[r2SCAN ΔSCF on r2SCAN+rVV10 geometries] bare NiSi(010), in the setting Pnma, whose b is the shortest axis, surface Ni atom (bonded to 4 Si, and to Cl of the adsorbate; 0.2 Å above the adsorbate-free surface's top heavy atom) beside reacted GaCl3 (split into Cl2Ga (on Ni and Si) and Cl (on Si)), coverage 0.89 per nm² (remark: its lab check passed, but had no case like this; the thin slab distorts; the surface is metastable, as it has a lower form; other products may be lower): core-level Ni 2p3/2 binding-energy shift (relative to the substrate's own line) = -0.91 eV, initial-state part of the Ni 2p3/2 shift (relative to the substrate's own line) = -0.89 eV, final-state (screening) part of the Ni 2p3/2 shift (relative to the substrate's own line) = -0.02 eV